First-principles data

Cu₅Pd₂Mn (space group Pbam) by r2SCAN => mean atoms-in-molecules (AIM) basin volume for Mn 10.8 Å3, mean atoms-in-molecules (AIM) basin volume for Pd 16.3 Å3, mean atoms-in-molecules (AIM) basin volume for Cu 11.8 Å3
InAuNb₄C₂ (space group P6̄m2) by r2SCAN => mean atoms-in-molecules (AIM) basin volume for Nb 13.7 Å3, mean atoms-in-molecules (AIM) basin volume for Au 22.8 Å3, mean atoms-in-molecules (AIM) basin volume for In 23.0 Å3, mean atoms-in-molecules (AIM) basin volume for C 11.3 Å3
Au₄Sr₃Ge₄ (space group Immm) by r2SCAN => mean atoms-in-molecules (AIM) basin volume for Sr 19.3 Å3, mean atoms-in-molecules (AIM) basin volume for Au 27.5 Å3, mean atoms-in-molecules (AIM) basin volume for Ge 22.8 Å3
Ni₆YGe₄ (space group P6̄m2) by r2SCAN => mean atoms-in-molecules (AIM) basin volume for Y 14.3 Å3, mean atoms-in-molecules (AIM) basin volume for Ni 12.3 Å3, mean atoms-in-molecules (AIM) basin volume for Ge 14.9 Å3
InCu₂Sm (space group Fm3̄m) by r2SCAN => mean atoms-in-molecules (AIM) basin volume for Sm 17.8 Å3, mean atoms-in-molecules (AIM) basin volume for Cu 17.3 Å3, mean atoms-in-molecules (AIM) basin volume for In 21.8 Å3
Mn₃ScC₂ (space group Amm2) by r2SCAN => mean atoms-in-molecules (AIM) basin volume for Sc 10.3 Å3, mean atoms-in-molecules (AIM) basin volume for Mn 12.4 Å3, mean atoms-in-molecules (AIM) basin volume for C 11.4 Å3
La2RhIrAs2O2 (space group P-4m2) by r2SCAN => mean atoms-in-molecules (AIM) basin volume for La 19.3 Å3, mean atoms-in-molecules (AIM) basin volume for Rh 17.8 Å3, mean atoms-in-molecules (AIM) basin volume for Ir 20.8 Å3, mean atoms-in-molecules (AIM) basin volume for As 20.8 Å3, mean atoms-in-molecules (AIM) basin volume for O 13.3 Å3
RhNiTiHf (space group F4̄3m) by r2SCAN => mean atoms-in-molecules (AIM) basin volume for Hf 13.3 Å3, mean atoms-in-molecules (AIM) basin volume for Ti 10.3 Å3, mean atoms-in-molecules (AIM) basin volume for Ni 16.3 Å3, mean atoms-in-molecules (AIM) basin volume for Rh 21.8 Å3
GaZn₃V₁₂ (space group Pmmm) by r2SCAN => mean atoms-in-molecules (AIM) basin volume for V 12.7 Å3, mean atoms-in-molecules (AIM) basin volume for Zn 16.4 Å3, mean atoms-in-molecules (AIM) basin volume for Ga 17.6 Å3
Pd₂Ni₇La₃ (space group R3̄m) by r2SCAN => mean atoms-in-molecules (AIM) basin volume for La 19.6 Å3, mean atoms-in-molecules (AIM) basin volume for Ni 14.0 Å3, mean atoms-in-molecules (AIM) basin volume for Pd 17.1 Å3
WCs₃F₈ (space group I4̄2m) by r2SCAN+U => mean atoms-in-molecules (AIM) basin volume for Cs 35.9 Å3, mean atoms-in-molecules (AIM) basin volume for W 8.9 Å3, mean atoms-in-molecules (AIM) basin volume for F 14.3 Å3
Cu₂Ba₃Sb₄ (space group C2/m) by r2SCAN+rVV10 => mean atoms-in-molecules (AIM) basin volume for Ba 28.9 Å3, mean atoms-in-molecules (AIM) basin volume for Cu 20.6 Å3, mean atoms-in-molecules (AIM) basin volume for Sb 38.7 Å3
dihafnium nitride (space group P3̄m1) by r2SCAN => mean atoms-in-molecules (AIM) basin volume for Hf 16.6 Å3, mean atoms-in-molecules (AIM) basin volume for N 12.0 Å3
CdCs₄F₆ (space group R3̄c) by r2SCAN => mean atoms-in-molecules (AIM) basin volume for Cs 35.2 Å3, mean atoms-in-molecules (AIM) basin volume for Cd 13.9 Å3, mean atoms-in-molecules (AIM) basin volume for F 16.6 Å3
La2Mg6Ag (space group C2/m) by r2SCAN => mean atoms-in-molecules (AIM) basin volume for La 31.0 Å3, mean atoms-in-molecules (AIM) basin volume for Mg 19.8 Å3, mean atoms-in-molecules (AIM) basin volume for Ag 47.9 Å3
Na2MnGeF6 (space group R3) by r2SCAN+U => mean atoms-in-molecules (AIM) basin volume for Na 8.4 Å3, mean atoms-in-molecules (AIM) basin volume for Mn 10.6 Å3, mean atoms-in-molecules (AIM) basin volume for Ge 15.0 Å3, mean atoms-in-molecules (AIM) basin volume for F 15.6 Å3
Cu₅La₄BaO₁₂ (space group P4/m) by r2SCAN+U => mean atoms-in-molecules (AIM) basin volume for Ba 22.6 Å3, mean atoms-in-molecules (AIM) basin volume for La 18.0 Å3, mean atoms-in-molecules (AIM) basin volume for Cu 10.2 Å3, mean atoms-in-molecules (AIM) basin volume for O 12.1 Å3
Cr2CoPd9 (space group P4/mmm) by r2SCAN => mean atoms-in-molecules (AIM) basin volume for Cr 10.7 Å3, mean atoms-in-molecules (AIM) basin volume for Co 11.1 Å3, mean atoms-in-molecules (AIM) basin volume for Pd 15.8 Å3
C16H13BrO4 (space group P-1) by r2SCAN+rVV10 => mean atoms-in-molecules (AIM) basin volume for C 9.6 Å3, mean atoms-in-molecules (AIM) basin volume for H 6.1 Å3, mean atoms-in-molecules (AIM) basin volume for O 15.8 Å3, mean atoms-in-molecules (AIM) basin volume for Br 35.2 Å3
InAu₂Pd₈ (space group C2/m) by r2SCAN => mean atoms-in-molecules (AIM) basin volume for Pd 15.5 Å3, mean atoms-in-molecules (AIM) basin volume for Au 17.3 Å3, mean atoms-in-molecules (AIM) basin volume for In 14.2 Å3
SnAlZn₂Rh₄ (space group P4/mmm) by r2SCAN => mean atoms-in-molecules (AIM) basin volume for Rh 17.8 Å3, mean atoms-in-molecules (AIM) basin volume for Zn 10.6 Å3, mean atoms-in-molecules (AIM) basin volume for Al 5.8 Å3, mean atoms-in-molecules (AIM) basin volume for Sn 14.3 Å3
Sn₂In₃PdCa₃ (space group P6̄2m) by r2SCAN => mean atoms-in-molecules (AIM) basin volume for Ca 14.9 Å3, mean atoms-in-molecules (AIM) basin volume for Pd 26.6 Å3, mean atoms-in-molecules (AIM) basin volume for In 26.8 Å3, mean atoms-in-molecules (AIM) basin volume for Sn 38.1 Å3
AcP3N6 (space group Ibam) by r2SCAN => mean atoms-in-molecules (AIM) basin volume for Ac 22.4 Å3, mean atoms-in-molecules (AIM) basin volume for P 5.3 Å3, mean atoms-in-molecules (AIM) basin volume for N 17.7 Å3
Os₂Y₂Ge₂B (space group C2/m) by r2SCAN => mean atoms-in-molecules (AIM) basin volume for Y 15.3 Å3, mean atoms-in-molecules (AIM) basin volume for Os 23.0 Å3, mean atoms-in-molecules (AIM) basin volume for Ge 19.1 Å3, mean atoms-in-molecules (AIM) basin volume for B 11.1 Å3
Cd2ScSbO6 (space group R3) by r2SCAN => mean atoms-in-molecules (AIM) basin volume for Cd 14.5 Å3, mean atoms-in-molecules (AIM) basin volume for Sc 8.3 Å3, mean atoms-in-molecules (AIM) basin volume for Sb 8.8 Å3, mean atoms-in-molecules (AIM) basin volume for O 12.6 Å3
C2H5Cl5GaP5 (space group P21/c) by r2SCAN+rVV10 => mean atoms-in-molecules (AIM) basin volume for Ga 10.7 Å3, mean atoms-in-molecules (AIM) basin volume for C 10.7 Å3, mean atoms-in-molecules (AIM) basin volume for P 22.2 Å3, mean atoms-in-molecules (AIM) basin volume for H 6.5 Å3, mean atoms-in-molecules (AIM) basin volume for Cl 32.2 Å3
AlWGe (space group Fdd2) by r2SCAN => mean atoms-in-molecules (AIM) basin volume for W 20.9 Å3, mean atoms-in-molecules (AIM) basin volume for Al 6.4 Å3, mean atoms-in-molecules (AIM) basin volume for Ge 17.4 Å3
Sr3Ag2Fe2O5Se2 (space group I4/mmm) by r2SCAN => mean atoms-in-molecules (AIM) basin volume for Ag 18.3 Å3, mean atoms-in-molecules (AIM) basin volume for Sr 16.7 Å3, mean atoms-in-molecules (AIM) basin volume for Fe 8.5 Å3, mean atoms-in-molecules (AIM) basin volume for O 13.3 Å3, mean atoms-in-molecules (AIM) basin volume for Se 27.7 Å3
Cu₂La₂O₅ (space group P1̄) by r2SCAN+U => mean atoms-in-molecules (AIM) basin volume for La 17.6 Å3, mean atoms-in-molecules (AIM) basin volume for Cu 9.8 Å3, mean atoms-in-molecules (AIM) basin volume for O 12.4 Å3
In₆Sr₂BaO₁₂ (space group P6̄) by r2SCAN => mean atoms-in-molecules (AIM) basin volume for Ba 22.6 Å3, mean atoms-in-molecules (AIM) basin volume for Sr 15.2 Å3, mean atoms-in-molecules (AIM) basin volume for In 12.0 Å3, mean atoms-in-molecules (AIM) basin volume for O 13.5 Å3
HfSrAs₂ (space group R3̄m) by r2SCAN => mean atoms-in-molecules (AIM) basin volume for Sr 18.9 Å3, mean atoms-in-molecules (AIM) basin volume for Hf 14.6 Å3, mean atoms-in-molecules (AIM) basin volume for As 32.5 Å3
SnPt₉Sb₂ (space group P2/m) by r2SCAN => mean atoms-in-molecules (AIM) basin volume for Pt 17.3 Å3, mean atoms-in-molecules (AIM) basin volume for Sn 13.4 Å3, mean atoms-in-molecules (AIM) basin volume for Sb 15.7 Å3